Calculations on CaAgBi (space group F-43m) with vdW-DF-cx yield a bulk modulus of 55 GPa. With r2SCAN, we obtain for AuRhO2 (space group R-3m) a bulk modulus of 189 GPa.